When Ti2Al4C5 (R-3m) is calculated with r2SCAN, the shear modulus G is 132 GPa and the Young's modulus E is 324 GPa. When TaWCN (Pmm2) is calculated with r2SCAN, the shear modulus G is 273 GPa and the Young's modulus E is 661 GPa. We ran r²SCAN+rVV10 on Mg3WN4 (Pmc2_1) and found that its shear modulus G is 65 GPa and its Young's modulus E is 168 GPa. When La3InO6 (Cmc21) is calculated with r2SCAN, the shear modulus G is 45 GPa and the Young's modulus E is 121 GPa.